Simulation summary

We ran r²SCAN+U on NaCuF2 [R-3m, rhombohedral] and found that its formation energy is -2.12 eV per atom. When ScAl3N4 [Amm2, orthorhombic] is calculated with r2SCAN, the volume per atom is 11.4 Å^3/atom. We ran r²SCAN+rVV10 on Ba2AuP [Fm-3m, cubic] and found that its total magnetic moment per atom is 0.00 μB per atom. We ran r2SCAN on ScHfCN [P4/mmm, tetragonal] and found that its density is 8.65 g/cc, its E_hull (compound itself excluded from the hull) is 42 meV atom⁻¹, its cohesive energy is 7.31 eV per atom and its electronic DOS g(E_F) is 0.06 per eV per atom. We ran r2SCAN on Ag2CdSnTe4 [I-4, tetragonal] (temperature: 300) and found that its lattice thermal conductivity along the c axis at 300 K (BTE, r2SCAN) is 1.39 W/(m K). We ran r2SCAN on the (001) surface plane of HfW2O8 [C2/m, monoclinic] and found that its ionisation energy is 9.43 eV. When CuAl3Sb2Te2 [P-4m2, tetragonal] is calculated with r2SCAN, the density is 4.70 g/cc, the E_hull (compound itself excluded from the hull) is 18 meV atom⁻¹ and the cohesive energy is 3.38 eV per atom. When Mo2B [I4/m] is calculated with r2SCAN, the ρ_ph(300 K) along the best-conducting direction (r2SCAN) is 27.42 micro-ohm cm, the resistivity anisotropy ρ_max/ρ_min (r2SCAN) is 1.19, the phonon-limited resistivity at 77 K from the Ziman formula (r2SCAN) is 3.12 micro-ohm cm, the r2SCAN relative temperature coefficient of the electron-phonon resistivity, d(ln ρ)/dT, at 300 K is 0.400 % per K, the electron transport lifetime τ_tr at 300 K (Drude model, r2SCAN) is 6.1 fs and the intraband plasma energy at the r2SCAN level is 5.10 eV. We ran r2SCAN on ZnGa5O8 [F-43m, cubic] and found that its charge-current spin polarization P_j (majority spin positive) is 0.00 %, its ω_p,min over all directions is 2.99 eV, its maximum plasma frequency over all directions is 2.99 eV, its resistivity × mean free path (ρλ) is 37.5 10⁻¹⁶ Ω m², its product of bulk resistivity and mean free path along the most favourable axis is 37.5 10⁻¹⁶ Ω m² and its highest ρλ among the transport axes is 37.5 10⁻¹⁶ Ω m². We ran r²SCAN+rVV10 on NaVO3 [R3c] and found that its bulk modulus B is 106 GPa. When Ga6TeSe4S4 [Pmmn, orthorhombic] is calculated with an independent-particle absorption spectrum (r²SCAN, shifted to HSE06's gap), the computed offset of the absorption edge above E_g is 0.44 eV, the birefringence at 589 nm is 0.234 and the refractive index n (λ = 589 nm) is 2.61. We ran r²SCAN+rVV10 on the (100) surface plane of Ca2MgTe3 [P2/m, monoclinic] and found that its specific surface energy is 0.52 J/m2. We ran BSE on r²SCAN on OF [C2, monoclinic] and found that its O K-edge linear dichroism is 11.62 Mb and its BSE core-exciton binding energy of the first O K-edge peak is 7.0 eV. We ran r2SCAN on CsSrSbO3 [P213, cubic] and found that its shear modulus of elasticity is 11 GPa and its elastic modulus is 29 GPa. We ran Boltzmann equation in r²SCAN on SmPaO4 [P4/mmm, tetragonal] (temperature: 300) and found that its mean phonon thermal conductivity at 300 K calculated with the r2SCAN functional is 9.4 W/(m K), its lattice thermal conductivity along the least conductive direction at 300 K (BTE, r2SCAN) is 7.71 W/(m K), its ratio of maximum to minimum directional lattice thermal conductivity at 300 K from the Boltzmann transport equation with the r2SCAN functional is 1.33, its mean relative spectral width of the phonon modes at 300 K from Boltzmann transport theory at the r²SCAN level is 2.92 % and its fraction of the phonon thermal conductivity carried by interband tunneling at 300 K (r2SCAN BTE) is 4.91 %. We ran r²SCAN+U on Nb3VO5 [P21/m, monoclinic] and found that its volume per atom is 11.0 Å^3/atom.